Computed values

[r2SCAN] Li8PoTe3 in Pm-3m: average volume per atom = 23.5 Å3/atom
[r²SCAN+rVV10] zirconium vanadium boride Zr2VB4 in Immm, orthorhombic, biaxially strained by -1.2% in the (001) plane: average volume per atom = 10.8 Å3/atom
[PBEsol] SnSi2 in I-4m2: average volume per atom = 24.4 Å3/atom
[r2SCAN] Ca-Eu-Zn-Ga compound CaEu2Zn2Ga in I4mm, tetragonal: average volume per atom = 25.4 Å3/atom